DFT results

tetragonal ZrAuGe2 (P4/nmm, #129), (101) surface, 14.4 Å thick by HSE06 hybrid DFT (remark: doubtful) => DOS within ~0.2 eV of E_F 0.334 states/eV per atom
trigonal MgLaCu2Ga2 (P-3m1, #164) by MACE-MPA-0 (machine-learned potential) => V/N 19.3 Å³ per atom
tetragonal TiRu4Ge3 (I4/mmm, #139) by MACE-MPA-0 (machine-learned potential) => B_0 266 GPa
Sc2AsPO8 (Amm2) by SevenNet-l3i5 (machine-learned potential) => V/N 12.8 Å³ per atom
half-Heusler HfRhAs (F-43m, #216), neutral Rh self-interstitial, 24-atom supercell by DFT (PBEsol) => net spin magnetization integrated over the cell 1.074 μB, maximum local spin moment 0.457 μB
tetragonal Ca2AgGa3Al4 (P-4m2, #115), neutral Ag antisite on the Ca site, supercell size: 30 atoms, reference: pure elements by HSE06 hybrid DFT (remark: doubtful: it includes the strain energy of another functional's geometry) => formation enthalpy 2.37 eV
monoclinic Rb2LaBiSe4 (P2/m, #10), neutral Rb antisite on the La site, 32-atom supercell by HSE06 hybrid DFT (remark: doubtful) => net spin magnetization integrated over the cell 2 μB
orthorhombic FeCoGe4 (Cmmm, #65) by r2SCAN meta-GGA => DOS within ~0.4 eV of E_F 0.241 states/eV per atom, spin polarisation in the vicinity of the Fermi level 67.69 %, maximum local spin moment 0.819 μB
monoclinic Sc5SiS5 (C2/m, #12), (100) surface, 16.5 Å thick by r2SCAN+D3(BJ) => DOS within ~0.2 eV of E_F 0.317 states/eV per atom
orthorhombic Ag2SnSe3 (Fdd2, #43) by MS0 (remark: doubtful: it includes the strain energy of another functional's geometry) => formation energy -0.21 eV per atom
4H-germanium, substitutional Br (site 2 of 2), 1/32 substitution by r2SCAN meta-GGA (remark: doubtful: the cell, or its vacuum, may be too small for this result) => substitution energy E_sub 1.54 eV
orthorhombic ordered InP0.75As0.25 (Pmm2, #25), neutral vacant In site (next to 4 P), 32-atom supercell by DFT (PBEsol) (remark: doubtful: the moment doesn't fit the electron count, so bands are partly filled on this k-mesh) => net spin magnetization integrated over the cell 1.746 μB, maximum local spin moment 0.200 μB